First-principles data

Task: estimate the DFT (r2SCAN) result for intermetallic Y5Mg3 (P4/mmm, no. 123).
Answer: net magnetic moment μ 0.00 μB per atom

Q: What does DFT (r2SCAN) give for intermetallic La2YGa2 (P4/mbm, no. 127)?
A: The net magnetic moment μ is 0.00 μB per atom.

Task: estimate the DFT (r2SCAN) result for intermetallic Gd2Pt (Pnma, no. 62).
Answer: net magnetic moment μ 5.08 μB per atom

Q: What does DFT (r2SCAN) give for intermetallic Ti2Pd3In2 (R-3m, no. 166)?
A: The net magnetic moment μ is 0.00 μB per atom.

Q: What does DFT (r2SCAN) give for intermetallic Zr5MnZn4 (P4/mmm, no. 123)?
A: The net magnetic moment μ is 0.00 μB per atom.

Task: estimate the r2SCAN+U result for niobium vanadium oxide (NbVO4) (P21/c, no. 14).
Answer: net magnetic moment μ 0.00 μB per atom

Task: estimate the DFT (r2SCAN) result for barium calcium gold germanide (BaCaAu2Ge2) (P-3m1, no. 164).
Answer: net magnetic moment μ 0.00 μB per atom

Q: What does DFT (r2SCAN) give for potassium silver zinc fluoride (K3Ag2ZnF9) (C2/m, no. 12)?
A: The net magnetic moment μ is 0.00 μB per atom.